{"formula": "rhombohedral La3ScO", "sg": "R-3m", "case": "N_O, 1/7 substitution", "xc": "DFT-r2SCAN", "DOS near E_F (about ±0.4 eV) [states/eV per atom]": 0.958}
{"formula": "monoclinic CoS2Cl2 (001)", "sg": "C2/m", "case": "20.9 Å thick", "xc": "DFT-r2SCAN", "remark": "doubtful: a missing or small moment may come from starting with too little spin, or none", "WF [eV]": 6.03}
{"formula": "six-layer hexagonal barium ruthenate", "xc": "r2SCAN+rVV10", "DOS near E_F (about ±0.4 eV) [states/eV per atom]": 0.633}
{"formula": "monoclinic RbFeS2", "sg": "C2/c", "observed": "ordered moment 1.83 μB (for Fe, moment slightly tilted from chain axis)", "xc": "DFT-r2SCAN", "DOS near E_F (about ±0.2 eV) [states/eV per atom]": 0.394, "spin polarization around the Fermi energy [%]": 94.53, "largest atomic spin magnetic moment [Bohr magnetons]": 2.493}